DFT results

Compound  System  Method  Remark  Result
non-crystalline In-Ga oxide of metal composition In:Ga = 1:2  O atom (bonded to 2 In and 1 Ga; 2.83 Å from the defect) at an O vacancy (charge 0; the missing O was bonded to 3 Ga; nearest metals Ga at 1.5 Å, Ga at 1.6 Å, Ga at 2.6 Å, In at 3.1 Å and Ga at 3.4 Å)  HSE06 on r2SCAN geometries  such values missed their lab check; a learned potential made the glass  ¹⁷O quadrupolar coupling constant C_Q 5.72 MHz
amorphous Ga-Zn oxide (Ga:Zn = 5:1)  O atom (neighbours Ga at 1.84 Å (which has 4 O), Ga at 1.87 Å (4 O), Ga at 1.97 Å (5 O); 3.14 Å from the defect) at an O vacancy (charge +2; the missing O was bonded to 3 Ga; nearest metals Ga at 1.5 Å, Ga at 2.0 Å, Ga at 2.8 Å, Ga at 3.0 Å and Ga at 3.4 Å)  r2SCAN meta-GGA  such values missed their lab check; a learned potential made the glass  ¹⁷O quadrupolar coupling constant C_Q 6.09 MHz; asymmetry parameter η of the electric field gradient tensor 0.13
amorphous In-Ga-Zn oxide (In:Ga:Zn = 3:1:1)  O atom (bonded to 1 In, 1 Ga and 1 Zn at 1.82 to 2.11 Å), defect-free, quenched sample 7  LAK on r2SCAN geometries  such values missed their lab check; a learned potential made the glass  ¹⁷O quadrupolar coupling constant C_Q 4.80 MHz
amorphous phase of In-Ga-Zn-O with 2:1:3 cation stoichiometry  O atom (bonded to 3 In and 2 Zn; 2.71 Å from the defect) at an O vacancy (charge 0; the missing O was bonded to 1 In and 3 Zn; nearest metals In at 1.4 Å, Zn at 1.9 Å, Zn at 2.0 Å, Zn at 2.2 Å and Zn at 3.2 Å)  r2SCAN meta-GGA  such values missed their lab check; a learned potential made the glass  ¹⁷O quadrupolar coupling constant C_Q -2.19 MHz; asymmetry parameter η of the electric field gradient tensor 0.10
amorphous phase of In-Ga-Zn-O with 1:4:1 cation stoichiometry  O atom (bonded to 2 Ga and 2 Zn; 3.78 Å from the defect) at interstitial H (charge +1; as a hydroxyl; nearest metals Ga at 2.3 Å, Zn at 2.4 Å, Zn at 2.4 Å, Ga at 2.7 Å and Ga at 3.0 Å)  HSE06 on r2SCAN geometries  such values missed their lab check; a learned potential made the glass  ¹⁷O quadrupolar coupling constant C_Q 3.08 MHz
non-crystalline In-Ga oxide of metal composition In:Ga = 1:1  O atom (neighbours Ga at 1.91 Å (which has 5 O), Ga at 1.93 Å (5 O), In at 2.31 Å (5 O), In at 2.50 Å (6 O); 2.71 Å from the defect) at interstitial H (charge -1; as H on metal; nearest metals In at 1.8 Å, In at 2.1 Å, Ga at 2.7 Å, In at 3.2 Å and Ga at 3.4 Å)  LAK on r2SCAN geometries  such values missed their lab check; a learned potential made the glass; usually not the lowest form at this charge; includes a lasting rearrangement of the glass  ¹⁷O quadrupolar coupling constant C_Q -3.56 MHz; asymmetry parameter η of the electric field gradient tensor 0.35
amorphous phase of In-Ga-Zn-O with 3:2:1 cation stoichiometry  O atom (bonded to 2 In and 1 Ga at 1.89 to 2.10 Å), quenched, defect-free, sample ID 7  r2SCAN with semicore states  such values missed their lab check; a learned potential made the glass  ¹⁷O quadrupolar coupling constant C_Q 3.63 MHz
amorphous phase of In-Ga-Zn-O with 2:3:1 cation stoichiometry  O atom (bonded to 2 In and 1 Ga at 1.87 to 2.11 Å), quenched, defect-free, sample ID 6  LAK on r2SCAN geometries  such values missed their lab check; a learned potential made the glass  ¹⁷O quadrupolar coupling constant C_Q 3.92 MHz
amorphous In-Zn oxide (In:Zn = 5:1)  O atom (bonded to 4 In; 3.90 Å from the defect) at an O vacancy (charge +2; the missing O was bonded to 4 In; nearest metals In at 2.3 Å, In at 2.7 Å, In at 2.7 Å, In at 2.8 Å and In at 3.4 Å)  r2SCAN meta-GGA  such values missed their lab check; a learned potential made the glass  ¹⁷O quadrupolar coupling constant C_Q -2.95 MHz; asymmetry parameter η of the electric field gradient tensor 0.14
non-crystalline In-Ga oxide of metal composition In:Ga = 2:1  O atom (bonded to 2 In and 1 Ga at 1.84 to 2.10 Å), quenched, defect-free, sample ID 4  LAK on r2SCAN geometries  such values missed their lab check; a learned potential made the glass  ¹⁷O quadrupolar coupling constant C_Q 5.63 MHz
non-crystalline In-Zn oxide of metal composition In:Zn = 1:2  O atom (bonded to 1 In and 3 Zn; 3.23 Å from the defect) at interstitial H (charge +1; as a hydroxyl; nearest metals Zn at 2.5 Å, Zn at 2.6 Å, Zn at 2.6 Å, Zn at 2.7 Å and Zn at 2.9 Å)  LAK on r2SCAN geometries  such values missed their lab check; a learned potential made the glass  ¹⁷O quadrupolar coupling constant C_Q -2.11 MHz
amorphous InGaZnO4 with a low mass density of 5.53 g cm⁻³  O atom (bonded to 2 In and 1 Zn; 3.61 Å from the defect) at an O vacancy with one H 2.6 Å away (charge -1; as H on metal; the missing O was bonded to 2 In and 1 Zn; the metals nearest to the vacant site are In at 1.5 Å, In at 1.9 Å, Zn at 3.3 Å, Zn at 3.4 Å and Zn at 3.5 Å)  r2SCAN meta-GGA  such values missed their lab check; a learned potential made the glass; the structure isn't a minimum in HSE06; metals trap two of the electrons, and in HSE06 such forms are almost never as stable as charge +1  ¹⁷O quadrupolar coupling constant C_Q 5.31 MHz; asymmetry parameter η of the electric field gradient tensor 0.60
non-crystalline Ga-Zn oxide of metal composition Ga:Zn = 1:1  O atom (bonded to 2 Ga and 2 Zn at 1.89 to 2.28 Å) (the lower in coupling of 2 such), quenched, defect-free, sample ID 4  r2SCAN with semicore states  such values missed their lab check; a learned potential made the glass; the sign means little, as η is near 1  ¹⁷O quadrupolar coupling constant C_Q 3.01 MHz
non-crystalline In-Ga oxide of metal composition In:Ga = 1:5  O atom (bonded to 3 Ga; 3.81 Å from the defect) at an O vacancy holding one H (charge -1; as H on metal; the missing O was bonded to 1 In and 2 Ga; nearest metals Ga at 1.4 Å, Ga at 1.6 Å, In at 2.4 Å, Ga at 2.9 Å and Ga at 3.4 Å)  LAK on r2SCAN geometries  such values missed their lab check; a learned potential made the glass; metals trap two of the electrons, and in HSE06 such forms are almost never as stable as charge +1  ¹⁷O quadrupolar coupling constant C_Q 4.48 MHz
non-crystalline Ga-Zn oxide of metal composition Ga:Zn = 1:2  O atom (bonded to 3 Ga at 1.87 to 1.89 Å), quenched, defect-free, sample ID 3  LAK on r2SCAN geometries  such values missed their lab check; a learned potential made the glass  ¹⁷O quadrupolar coupling constant C_Q 5.67 MHz
amorphous Ga-Zn oxide (Ga:Zn = 2:1)  O atom (bonded to 3 Ga at 1.86 to 1.90 Å) (the higher in coupling of 2 such), defect-free, quenched sample 6  r2SCAN with semicore states  such values missed their lab check; a learned potential made the glass  ¹⁷O quadrupolar coupling constant C_Q 6.30 MHz
amorphous In-Zn oxide (In:Zn = 2:1)  O atom (bonded to 4 In; 3.71 Å from the defect) at interstitial H (charge -1; as a hydroxyl; nearest metals Zn at 2.4 Å, Zn at 2.5 Å, In at 2.7 Å, In at 2.8 Å and In at 3.0 Å)  HSE06 on r2SCAN geometries  such values missed their lab check; a learned potential made the glass; metals trap two of the electrons, and in HSE06 such forms are almost never as stable as charge +1; includes a lasting rearrangement of the glass  ¹⁷O quadrupolar coupling constant C_Q 2.60 MHz
non-crystalline Ga-Zn oxide of metal composition Ga:Zn = 1:5  O atom (bonded to 4 Zn; 2.74 Å from the defect) at interstitial H (charge -1; as H on metal; nearest metals Zn at 1.6 Å, Zn at 1.7 Å, Zn at 2.4 Å, Zn at 2.4 Å and Zn at 3.0 Å)  r2SCAN meta-GGA  such values missed their lab check; a learned potential made the glass; usually not the lowest form at this charge  ¹⁷O quadrupolar coupling constant C_Q -2.44 MHz; asymmetry parameter η of the electric field gradient tensor 0.86
amorphous phase of In-Ga-Zn-O with 1:3:6 cation stoichiometry  O atom (bonded to 1 In and 2 Ga; 2.63 Å from the defect) at interstitial H (charge -1; as a hydroxyl; nearest metals Zn at 2.3 Å, Zn at 2.5 Å, Ga at 2.6 Å, Ga at 2.6 Å and Zn at 2.7 Å)  LAK on r2SCAN geometries  such values missed their lab check; a learned potential made the glass; it may ionize in a larger cell; metals trap two of the electrons, and in HSE06 such forms are almost never as stable as charge +1  ¹⁷O quadrupolar coupling constant C_Q 4.78 MHz